Simulation summary

NiAu2Si (I-4m2) | r2SCAN meta-GGA | lowest optical-branch frequency at the BZ center (negative for an imaginary mode) -133.9 cm^-1
BaMgOS (P6$_{3}$mc, no. 186) | PBEsol+U+D4 | lowest optical-branch frequency at the BZ center (negative for an imaginary mode) 53.92 cm^-1 | mean clamped-ion dielectric constant 4.201 | mean long-wavelength refractive index 2.050 | signed birefringence (n$_{ε}$ − n$_{ω}$) -0.097
Al5P4Sb (Imm2) | r2SCAN meta-GGA | lowest optical-branch frequency at the BZ center (negative for an imaginary mode) 76.30 cm^-1
ordered Cd$_{0.5}$Zn$_{0.5}$S (R3m, no. 160) | DFT (PBEsol) | lowest optical-branch frequency at the BZ center (negative for an imaginary mode) 35.02 cm^-1